First-principles data

- amorphous InGaZnO4 of low density (5.24 g/cm³), Ga atom (neighbours O at 1.86, 1.88 and 1.88 Å; H at 1.57 Å; nearest metal Zn at 2.96 Å; 1.57 Å from the defect) at an O vacancy holding one H (charge 0; as H on metal; the missing O was bonded to 2 Ga and 2 Zn; nearest metals Ga at 1.7 Å, Zn at 2.5 Å, Ga at 2.9 Å, In at 3.3 Å and Zn at 3.5 Å): DFT (r2SCAN) (remark: a learned potential made the glass; this form is never the stable one in HSE06) s-projected atomic spin population (PAW sphere) 0.003 electrons, α minus β p-electron population in the atom's PAW sphere 0.005 electrons, d spin density integrated over the atom's PAW sphere 0.001 electrons